When Li4TaBiV2O12 in R3 (+0.8% biaxial strain in the (0001) plane) is calculated with PBEsol, the volume is 10.2 A^3/atom.
When Y2GeSiO7 in Cm (-1.5% uniaxial strain along [001]) is calculated with PBE, the volume is 13.8 A^3/atom.
We ran r2SCAN on NiRu$_{2}$ in P-3m1, No. 164 and found that its volume is 12.7 A^3/atom.
We ran PBEsol on ordered Sn$_{0.5}$Si$_{0.5}$O$_{2}$ in P2, No. 3 (-2% uniaxial strain along [010]) and found that its volume is 13.8 A^3/atom.
When PtNiAl$_{3}$ in P3m1, No. 156 (at 4 GPa) is calculated with TPSS, the volume is 14.5 A^3/atom.
We ran PBE on Tm2CoAl2Ge4 in Cmce and found that its volume is 17.7 A^3/atom.
We ran MACE-MPA-0 (machine-learned potential) on Hf2Zr3O10 in C2/m and found that its volume is 11.2 A^3/atom.
When AlMoCo$_{4}$ in F-43m, No. 216 is calculated with PBEsol, the volume is 11.4 A^3/atom.